crystal & case & method & remark & transition level ε(0/-) measured down from the CBM [eV] & transition level ε(-/2-) measured down from the CBM [eV] & transition level ε(0/-) measured from the VBM [eV] & transition level ε(-/2-) measured from the VBM [eV] \\
\hline
interstitial O in amorphous InGaZnO$_4$ (cooling rate of 3 × 10¹² K/s) & site with a peroxide configuration at q = 0, O–Zn = 2.05 Å and O–In = 2.24, 2.26 Å on one O, O–In = 2.13, 2.17 Å on the other & DFT-r2SCAN & a learned potential made the glass; not checked against measurements, and a related check on crystals missed; a single hole may be bound too weakly; one site in one model; includes a lasting rearrangement of the glass & 0.55 & 1.07 & 1.00 & 0.47 \\